At the DFT (r2SCAN) level, orthorhombic Zn2GeAs4(100) surface [Pnma] (terminated by As over Zn2GeAs, from the bulk band edges) shows an electron affinity χ of 4.40 eV.
At the hybrid DFT (HSE06) level, rhombohedral TlBe2(BO3)F2(0001) surface [R32] (terminated by a half layer of Tl over F, from the bulk band edges) shows an electron affinity χ of 0.99 eV.
According to hybrid DFT (HSE06), cubic ZnBe3Te4(110) surface [P-43m] (terminated by Be2Te2 over ZnBeTe2, from the bulk band edges) has an electron affinity χ of 2.99 eV.
At the DFT (r2SCAN) level, monoclinic ordered Hf0.5Zr0.5O2(001) surface [P21] (terminated by O over O and Zr, from the bulk band edges) shows an electron affinity χ of 3.21 eV.
At the hybrid DFT (HSE06) level, cubic La3Au3Bi4(110) surface [I-43d] (terminated by 2 Bi over LaAu, from the bulk band edges) shows an electron affinity χ of 4.08 eV.
According to r2SCAN+U, trigonal BaZnMnF6(10-10) surface [P312] (terminated by a half layer of BaF2 over Mn, from the bulk band edges) has an electron affinity χ of 2.19 eV.
At the hybrid DFT (HSE06) level, tetragonal LaCuOS(101) surface [P4/nmm] (terminated by S over CuO, from the bulk band edges) shows an electron affinity χ of 2.18 eV.
According to hybrid DFT (HSE06), the (010) surface of BiCuPdS3 [P212121] (ending in BiCuPdS3 over BiCuPdS3, pattern: 1 of 2 that end so, from the bulk band edges) has an electron affinity χ of 4.48 eV.
At the r2SCAN+rVV10 level, triclinic Sm(NH2SO3)3·H2O(100) surface [P-1] (terminated by a half layer of O over O, from the bulk band edges) (remark: 4f levels left out) shows an electron affinity χ of 2.17 eV.
At the DFT (r2SCAN) level, tetragonal scheelite BiVO4(001) surface (terminated by 2 O over BiV, from the bulk band edges) shows an electron affinity χ of 4.98 eV.
At the r2SCAN+rVV10 level, tetragonal NbV3O10(001) surface [P-4m2] (terminated by 2 O over 3 O, from the bulk band edges) shows an electron affinity χ of 6.19 eV.
At the hybrid DFT (HSE06) level, triclinic YZr4O9(203) surface [P1] (terminated by ZrO over O, from the bulk band edges) shows an electron affinity χ of 1.86 eV.